Calculated properties

Task: estimate the HSE06 result for the Ta5WMo6(001) surface [#71] (13.5 Å thick layer).
Answer: electron work function 4.64 eV

Q: What does r2SCAN-L give for the NbCoGe(11-20) surface [#186] (8.0 Å thick layer)?
A: The electron work function is 4.43 eV.

Q: What does HSE06 give for the CaAuAl(100) surface [#129] (15.0 Å thick layer)?
A: The electron work function is 3.46 eV.

Q: What does r2SCAN give for a (10-10) film of Sr2Zn6Ga3 (about 13 Å thick (on the ordered crystal's own axes), with Tl for the outermost Ga)?
A: The electron work function is 3.36 eV.